Relaxed structures from a DFT study of Ti on Si's site at the perfect screw dislocation in Si (Fd-3m)

They can include metastable forms and reference structures, such as a clean host or a free molecule. Learned potentials proposed many of the starting structures, and made any amorphous part.

The defect in the dipole's cell (Si575Ti), relaxed in r2SCAN:
576
Lattice="20.3435 -18.8596 1.9249 19.8426 18.8596 -1.9245 0 0 15.3992" pbc="T T T"
Si 28.891 9.813 -0.954
Si 13.278 8.982 -0.715
Si 26.659 9.064 -0.738
Si 13.277 6.621 -0.639
Si 15.501 9.777 -0.561
Si 24.41 13.011 -0.575
Si 17.765 5.876 -0.462
Si 24.445 5.918 -0.529
Si 19.973 9.04 -0.494
Si 22.195 9.845 -0.534
Si 15.497 12.135 -0.533
Si 22.187 12.204 -0.484
Si 17.716 12.936 -0.451
Si 19.983 6.683 -0.449
Si 17.795 3.521 -0.319
Si 17.695 15.291 -0.321
Si 19.906 16.105 -0.293
Si 13.575 -0.453 0.049
Si 15.741 0.362 -0.028
Si 32.468 0.355 -0.036
Si 39.035 0.384 0.001
Si 19.832 18.456 -0.049
Si 26.682 -0.369 0.055
Si 5.589 0.44 0.081
Si 24.653 -3.51 0.399
Si 13.507 -2.812 0.36
Si 28.777 0.555 0.432
Si 5.482 2.784 0.358
Si 34.53 3.484 0.399
Si 26.872 -2.695 0.537
Si 32.314 2.679 0.536
Si 11.321 -3.702 0.645
Si 7.716 3.506 0.606
Si 11.307 -6.021 0.72
Si 7.709 5.881 0.699
Si 29.151 -6.664 0.828
Si 30.012 6.675 0.854
Si 30.021 9.033 0.926
Si 9.055 -6.687 1.045
Si 9.925 6.65 1.043
Si 9.926 9.015 0.959
Si 31.366 -5.89 1.157
Si 31.371 -3.516 1.236
Si 27.759 6.017 1.179
Si 12.162 9.76 1.174
Si 25.546 9.85 1.234
Si 12.207 2.677 1.348
Si 27.742 3.701 1.257
Si 14.411 5.845 1.334
Si 25.544 12.215 1.298
Si 6.761 -2.664 1.38
Si 16.633 6.646 1.437
Si 23.326 6.704 1.405
Si 16.624 9.003 1.383
Si 23.319 9.063 1.373
Si 18.846 9.806 1.43
Si 14.382 12.91 1.386
Si 4.541 -3.485 1.501
Si 33.597 -2.792 1.524
Si 25.566 2.795 1.546
Si 14.429 3.487 1.488
Si 21.106 5.903 1.484
Si 18.834 12.163 1.471
Si 21.053 12.968 1.464
Si 10.289 -0.549 1.606
Si 18.919 2.735 1.64
Si 21.131 3.547 1.619
Si 21.022 15.323 1.605
Si 23.338 -0.381 1.938
Si 33.534 -0.45 1.868
Si 2.183 0.414 1.905
Si 12.411 0.354 1.885
Si 18.993 0.385 1.91
Si 25.5 0.437 1.875
Si 35.737 0.364 1.932
Si 16.787 -0.431 1.958
Si 6.669 -0.34 2.03
Si 19.147 -16.124 2.179
Si 21.36 -15.309 2.201
Si 21.284 -3.541 2.21
Si 16.836 -2.785 2.187
Si 21.342 -12.954 2.332
Si 19.09 -6.701 2.338
Si 21.308 -5.895 2.348
Si 14.623 -3.589 2.291
Si 23.494 -2.725 2.257
Si 35.661 2.709 2.271
Si 4.355 3.571 2.284
Si 16.883 -12.216 2.376
Si 23.562 -12.152 2.406
Si 16.876 -9.859 2.425
Si 23.564 -9.793 2.438
Si 19.098 -9.057 2.381
Si 14.633 -5.944 2.421
Si 14.661 -13.017 2.469
Si 25.791 -6.631 2.51
Si 10.157 -2.773 2.513
Si 12.414 -9.09 2.625
Si 25.785 -8.987 2.573
Si 12.418 -6.741 2.632
Si 28.044 -3.492 2.571
Si 31.157 3.501 2.572
Si 28.027 -5.861 2.691
Si 8.811 2.864 2.654
Si 31.152 5.862 2.706
Si 8.707 0.559 2.932
Si 28.769 0.6 2.896
Si 28.893 9.835 2.904
Si 7.935 -5.866 3.036
Si 11.059 5.845 3.036
Si 32.512 -6.749 3.081
Si 28.905 2.907 3.103
Si 13.282 8.984 3.145
Si 26.659 9.09 3.145
Si 7.946 -3.497 3.155
Si 30.256 -2.76 3.171
Si 11.061 3.479 3.18
Si 13.286 6.626 3.22
Si 26.653 6.739 3.156
Si 24.438 5.937 3.334
Si 15.504 9.778 3.293
Si 22.193 9.836 3.313
Si 15.498 12.135 3.324
Si 24.407 12.998 3.264
Si 34.717 -3.594 3.44
Si 17.76 5.868 3.387
Si 19.98 6.675 3.399
Si 19.971 9.033 3.354
Si 22.185 12.194 3.362
Si 17.716 12.939 3.406
Si 36.927 -2.786 3.549
Si 3.389 -2.719 3.484
Si 15.569 2.701 3.475
Si 17.788 3.512 3.53
Si 24.45 3.582 3.463
Si 17.689 15.295 3.541
Si 22.244 2.769 3.57
Si 19.9 16.107 3.567
Si 3.225 -0.379 3.825
Si 36.891 -0.434 3.803
Si 26.752 -0.333 3.761
Si 15.62 0.358 3.837
Si 22.288 0.42 3.846
Si 39.089 0.383 3.847
Si 13.392 -0.458 3.935
Si 20.103 -0.402 3.867
Si 5.395 0.433 3.901
Si 32.517 0.367 3.878
Si 19.815 18.455 3.851
Si 22.487 -16.096 4.1
Si 18.033 -15.343 4.143
Si 17.956 -3.569 4.128
Si 20.166 -2.754 4.106
Si 30.399 -0.547 4.105
Si 24.638 -3.491 4.241
Si 13.497 -2.802 4.211
Si 5.465 2.791 4.21
Si 18.008 -12.987 4.279
Si 24.684 -12.935 4.333
Si 20.227 -12.181 4.268
Si 20.221 -9.823 4.308
Si 22.443 -9.02 4.348
Si 15.757 -6.725 4.334
Si 22.438 -6.661 4.297
Si 17.975 -5.924 4.257
Si 34.527 3.492 4.257
Si 13.541 -12.235 4.44
Si 15.759 -9.081 4.367
Si 24.66 -5.854 4.39
Si 26.856 -2.668 4.352
Si 32.306 2.691 4.397
Si 26.907 -12.155 4.502
Si 13.54 -9.883 4.505
Si 26.909 -9.801 4.513
Si 11.263 -3.524 4.46
Si 7.653 3.679 4.493
Si 11.269 -5.898 4.557
Si 7.666 5.998 4.565
Si 29.147 -6.692 4.675
Si 30.02 6.666 4.695
Si 29.139 -9.05 4.754
Si 9.928 9.016 4.809
Si 30.022 9.027 4.77
Si 9.052 -6.663 4.904
Si 9.919 6.659 4.888
Si 31.4 -6.026 4.986
Si 31.418 -3.706 5.03
Si 27.794 5.927 5.034
Si 12.162 9.755 5.043
Si 27.794 3.567 5.115
Si 25.53 9.879 5.093
Si 6.771 -2.697 5.2
Si 12.216 2.648 5.227
Si 14.409 5.834 5.191
Si 16.626 8.998 5.234
Si 23.313 9.068 5.228
Si 25.529 12.231 5.157
Si 14.378 12.911 5.244
Si 4.548 -3.504 5.338
Si 14.436 3.471 5.347
Si 21.1 5.906 5.338
Si 16.633 6.639 5.289
Si 23.317 6.711 5.265
Si 18.849 9.804 5.28
Si 18.841 12.162 5.32
Si 21.062 12.97 5.313
Si 33.597 -2.813 5.366
Si 25.58 2.796 5.388
Si 8.687 0.53 5.454
Si 18.916 2.736 5.492
Si 21.127 3.551 5.475
Si 21.036 15.327 5.452
Si 33.66 -0.457 5.716
Si 6.566 -0.373 5.734
Si 25.665 0.449 5.687
Si 16.798 -0.431 5.771
Si 23.454 -0.371 5.778
Si 2.182 0.41 5.817
Si 18.995 0.386 5.753
Si 35.824 0.357 5.78
Si 12.306 0.323 5.879
Si 19.163 -16.126 6.03
Si 16.835 -2.782 6.032
Si 21.373 -15.317 6.05
Si 14.623 -3.591 6.138
Si 21.291 -3.531 6.064
Si 23.505 -2.716 6.112
Si 35.673 2.698 6.114
Si 4.349 3.567 6.142
Si 21.351 -12.961 6.182
Si 16.885 -12.21 6.229
Si 19.1 -9.051 6.234
Si 19.094 -6.694 6.192
Si 21.313 -5.888 6.199
Si 14.664 -13.011 6.328
Si 23.569 -12.16 6.257
Si 16.879 -9.853 6.278
Si 23.563 -9.804 6.287
Si 25.783 -6.663 6.349
Si 14.636 -5.945 6.263
Si 12.411 -9.083 6.448
Si 25.789 -9.024 6.416
Si 12.412 -6.727 6.435
Si 28.003 -3.517 6.38
Si 8.82 2.753 6.361
Si 31.14 3.495 6.434
Si 28.007 -5.882 6.528
Si 10.166 -2.882 6.507
Si 30.387 -0.596 6.587
Si 31.143 5.862 6.557
Si 10.269 -0.576 6.782
Si 28.893 9.821 6.75
Si 7.918 -5.86 6.897
Si 30.252 -2.903 6.86
Si 11.041 5.845 6.881
Si 32.512 -6.76 6.96
Si 7.916 -3.495 7.035
Si 28.917 2.814 7.026
Si 11.03 3.477 7.003
Si 26.654 6.739 6.969
Si 13.28 8.973 7.004
Si 26.656 9.085 6.974
Si 13.277 6.615 7.071
Si 15.502 9.773 7.143
Si 24.411 13.01 7.13
Si 17.765 5.876 7.241
Si 24.444 5.93 7.18
Si 19.974 9.039 7.208
Si 22.195 9.845 7.169
Si 15.499 12.13 7.173
Si 22.188 12.203 7.218
Si 34.703 -3.592 7.296
Si 3.411 -2.722 7.327
Si 15.585 2.706 7.335
Si 24.465 3.573 7.315
Si 19.984 6.683 7.254
Si 17.718 12.934 7.253
Si 36.91 -2.784 7.411
Si 22.255 2.767 7.418
Si 17.796 3.522 7.385
Si 17.694 15.289 7.385
Si 19.906 16.104 7.409
Si 32.381 0.295 7.592
Si 3.365 -0.378 7.686
Si 20.122 -0.399 7.715
Si 26.68 -0.375 7.707
Si 36.816 -0.439 7.72
Si 15.742 0.365 7.678
Si 22.343 0.417 7.685
Si 39.02 0.377 7.73
Si 19.833 18.455 7.663
Si 13.575 -0.452 7.752
Si 5.591 0.439 7.784
Si 28.794 0.573 7.8
Si 22.479 -16.096 7.967
Si 18.038 -15.342 7.989
Si 17.956 -3.561 7.978
Si 20.171 -2.751 7.959
Si 18.011 -12.988 8.127
Si 20.228 -12.183 8.115
Si 22.437 -6.667 8.146
Si 17.972 -5.918 8.109
Si 24.645 -3.509 8.087
Si 13.509 -2.81 8.062
Si 5.482 2.784 8.059
Si 34.519 3.462 8.094
Si 24.683 -12.937 8.195
Si 20.222 -9.827 8.157
Si 15.756 -9.079 8.218
Si 22.442 -9.024 8.197
Si 15.752 -6.721 8.186
Si 24.658 -5.868 8.233
Si 26.865 -2.707 8.212
Si 32.303 2.633 8.212
Si 13.531 -12.224 8.292
Si 11.322 -3.699 8.346
Si 7.715 3.507 8.307
Si 26.899 -12.14 8.401
Si 13.528 -9.86 8.352
Si 26.902 -9.791 8.39
Si 11.309 -6.018 8.421
Si 7.708 5.882 8.401
Si 29.135 -6.693 8.518
Si 29.138 -9.052 8.605
Si 30.024 6.674 8.551
Si 30.025 9.032 8.625
Si 9.056 -6.681 8.747
Si 9.924 6.651 8.745
Si 9.924 9.015 8.662
Si 31.365 -5.968 8.831
Si 31.389 -3.623 8.839
Si 27.775 3.688 8.936
Si 27.775 6.009 8.873
Si 12.154 9.774 8.887
Si 25.547 9.852 8.948
Si 12.206 2.678 9.049
Si 14.409 5.847 9.042
Si 25.545 12.216 9.006
Si 6.762 -2.664 9.081
Si 16.633 6.646 9.139
Si 23.327 6.708 9.113
Si 16.625 9.003 9.086
Si 23.32 9.066 9.077
Si 18.846 9.807 9.131
Si 14.376 12.918 9.084
Si 4.542 -3.486 9.203
Si 33.569 -2.798 9.218
Si 25.601 2.803 9.244
Si 14.427 3.488 9.192
Si 21.108 5.903 9.187
Si 18.836 12.162 9.173
Si 21.054 12.968 9.165
Si 10.287 -0.548 9.305
Si 18.924 2.735 9.344
Si 21.136 3.547 9.325
Si 21.024 15.322 9.305
Si 33.313 -0.475 9.627
Si 2.184 0.414 9.611
Si 12.408 0.355 9.585
Si 19.001 0.385 9.617
Si 25.652 0.452 9.61
Si 16.792 -0.431 9.66
Si 23.449 -0.367 9.672
Si 6.674 -0.34 9.73
Si 35.586 0.328 9.651
Si 19.139 -16.13 9.892
Si 21.353 -15.315 9.907
Si 21.301 -3.533 9.916
Si 16.838 -2.784 9.889
Si 21.337 -12.96 10.036
Si 19.095 -6.699 10.04
Si 21.316 -5.891 10.05
Si 14.625 -3.588 9.992
Si 23.522 -2.719 9.965
Si 35.616 2.676 9.983
Si 4.356 3.573 9.985
Si 16.878 -12.224 10.076
Si 23.557 -12.158 10.108
Si 16.876 -9.864 10.126
Si 23.558 -9.801 10.138
Si 19.098 -9.057 10.082
Si 14.635 -5.943 10.122
Si 14.655 -13.032 10.167
Si 25.777 -6.645 10.203
Si 28.035 -3.531 10.228
Si 10.156 -2.772 10.214
Si 29.106 0.541 10.213
Si 12.417 -9.089 10.327
Si 25.777 -8.998 10.271
Si 12.42 -6.74 10.333
Si 31.177 3.474 10.263
Si 28.01 -5.891 10.379
Si 8.812 2.867 10.354
Si 31.155 5.842 10.401
Si 30.265 -2.737 10.638
Si 8.709 0.561 10.632
Si 28.895 9.828 10.605
Si 7.935 -5.865 10.739
Si 11.058 5.85 10.738
Si 32.498 -6.728 10.796
Si 28.94 2.823 10.752
Si 26.666 9.068 10.849
Si 7.947 -3.496 10.857
Si 11.061 3.483 10.881
Si 13.282 6.638 10.925
Si 26.67 6.707 10.862
Si 13.275 9.001 10.854
Si 24.446 5.928 11.034
Si 15.502 9.784 10.993
Si 22.192 9.838 11.016
Si 15.493 12.141 11.022
Si 24.407 13.001 10.967
Si 34.703 -3.587 11.136
Si 17.759 5.869 11.087
Si 19.979 6.677 11.099
Si 19.971 9.034 11.055
Si 22.186 12.196 11.064
Si 17.713 12.942 11.103
Si 36.915 -2.783 11.247
Si 3.391 -2.718 11.184
Si 15.568 2.698 11.174
Si 17.785 3.513 11.228
Si 24.47 3.572 11.164
Si 17.687 15.298 11.235
Si 22.258 2.765 11.27
Si 19.899 16.108 11.262
Si 3.235 -0.378 11.523
Si 36.837 -0.431 11.49
Si 26.953 -0.346 11.524
Si 15.613 0.356 11.533
Si 22.323 0.415 11.548
Si 39.052 0.381 11.539
Si 19.817 18.458 11.528
Si 13.386 -0.459 11.632
Si 20.126 -0.404 11.564
Si 5.402 0.436 11.6
Si 32.026 0.198 11.658
Si 22.488 -16.096 11.803
Si 17.998 -15.363 11.848
Si 17.96 -3.571 11.828
Si 20.173 -2.756 11.807
Si 13.494 -2.804 11.91
Si 5.47 2.795 11.91
Si 17.991 -13.004 11.982
Si 24.685 -12.932 12.034
Si 20.214 -12.19 11.97
Si 20.216 -9.83 12.01
Si 22.441 -9.023 12.05
Si 15.758 -6.729 12.034
Si 22.441 -6.662 12
Si 17.976 -5.926 11.958
Si 24.655 -3.495 11.952
Si 26.898 -2.693 12.048
Si 34.45 3.43 11.963
Si 13.539 -12.248 12.139
Si 15.757 -9.087 12.067
Si 24.669 -5.858 12.093
Ti 29.607 -0.873 12.139
Si 32.216 2.579 12.121
Si 26.909 -12.149 12.204
Si 13.539 -9.893 12.205
Si 26.911 -9.792 12.214
Si 11.261 -3.525 12.16
Si 7.656 3.685 12.193
Si 11.267 -5.901 12.257
Si 7.67 6.005 12.265
Si 29.141 -6.675 12.37
Si 30.022 6.64 12.395
Si 29.141 -9.036 12.455
Si 9.929 9.032 12.51
Si 30.019 9.007 12.468
Si 9.052 -6.668 12.605
Si 9.922 6.672 12.588
Si 31.364 -5.922 12.671
Si 31.379 -3.561 12.684
Si 27.814 5.846 12.727
Si 12.151 9.808 12.738
Si 27.835 3.455 12.827
Si 25.533 9.872 12.789
Si 6.771 -2.695 12.9
Si 12.216 2.648 12.925
Si 14.409 5.833 12.887
Si 16.625 9.001 12.932
Si 23.315 9.065 12.926
Si 25.531 12.226 12.855
Si 14.373 12.926 12.937
Si 4.548 -3.502 13.039
Si 14.435 3.47 13.044
Si 21.101 5.906 13.034
Si 16.632 6.642 12.987
Si 23.319 6.707 12.96
Si 18.848 9.806 12.978
Si 18.84 12.164 13.017
Si 21.06 12.972 13.011
Si 33.59 -2.776 13.057
Si 25.595 2.763 13.085
Si 21.035 15.329 13.148
Si 8.69 0.531 13.154
Si 18.914 2.735 13.186
Si 21.126 3.55 13.168
Si 6.569 -0.371 13.434
Si 33.546 -0.419 13.362
Si 18.983 0.383 13.434
Si 25.716 0.418 13.399
Si 16.79 -0.436 13.459
Si 23.481 -0.381 13.481
Si 2.184 0.414 13.505
Si 35.747 0.358 13.453
Si 12.304 0.323 13.577
Si 19.152 -16.128 13.728
Si 21.366 -15.317 13.748
Si 16.831 -2.786 13.727
Si 14.619 -3.596 13.836
Si 21.296 -3.537 13.764
Si 23.515 -2.724 13.82
Si 35.655 2.698 13.808
Si 4.353 3.572 13.839
Si 21.349 -12.961 13.881
Si 16.857 -12.238 13.93
Si 19.09 -9.063 13.934
Si 19.09 -6.703 13.892
Si 21.312 -5.894 13.901
Si 14.63 -13.057 14.03
Si 23.57 -12.155 13.956
Si 16.866 -9.874 13.978
Si 23.568 -9.797 13.988
Si 14.632 -5.951 13.962
Si 12.406 -9.094 14.147
Si 25.797 -9.011 14.118
Si 12.409 -6.735 14.133
Si 25.797 -6.645 14.058
Si 28.045 -3.478 14.109
Si 8.822 2.755 14.06
Si 28.027 -5.856 14.233
Si 10.165 -2.882 14.206
Si 31.106 3.469 14.152
Si 31.128 5.84 14.268
Si 10.269 -0.576 14.482
Si 7.918 -5.861 14.596
Si 30.284 -2.78 14.601
Si 30.425 -0.434 14.57
Si 11.042 5.848 14.578
Si 32.486 -6.683 14.653
Si 7.916 -3.496 14.734
Si 11.031 3.479 14.701
Si 26.66 6.711 14.651
Si 28.909 2.743 14.814
Si 34.698 -3.58 14.982
Si 3.41 -2.719 15.025
Si 15.585 2.704 15.03
Si 24.461 3.56 15.003
Si 36.91 -2.779 15.102
Si 22.246 2.763 15.108
Si 3.362 -0.376 15.379
Si 20.09 -0.406 15.392
Si 36.836 -0.43 15.362
Si 22.298 0.411 15.35
Si 22.482 -16.093 15.661
Si 18.024 -15.344 15.684
Si 17.947 -3.567 15.674
Si 20.161 -2.756 15.651
Si 18.005 -12.991 15.824
Si 20.224 -12.184 15.812
Si 22.438 -6.667 15.847
Si 17.966 -5.924 15.806
Si 24.688 -12.931 15.893
Si 20.221 -9.828 15.855
Si 15.748 -9.087 15.917
Si 22.442 -9.024 15.896
Si 15.746 -6.729 15.884
Si 24.661 -5.866 15.94
Si 13.516 -12.239 15.993
Si 26.904 -12.13 16.101
Si 13.521 -9.872 16.051
Si 26.91 -9.779 16.092
Si 29.145 -9.031 16.307
